Calculated properties

- PdPtGe (space group I4̄m2, no. 119), cobalt dopant on a platinum site, Co doping level: 12.5%: r2SCAN density of states within about 0.4 eV of the Fermi level 0.390 states/eV per atom
- Sc4Ga3Ge (space group Pmm2), neutral Sc-on-Ga antisite (site 1 of 3), 32-atom cell: r2SCAN density of states within about 0.4 eV of the Fermi level 0.676 states/eV per atom
- WIr₇ (space group Fm3̄m, no. 225), neutral iridium antisite on the tungsten site, 32-atom supercell: r2SCAN density of states within about 0.4 eV of the Fermi level 0.801 states/eV per atom
- Ti2NbAl9 (space group Immm), neutral N interstitial, 36-atom cell: optB88-vdW density of states within about 0.4 eV of the Fermi level 0.318 states/eV per atom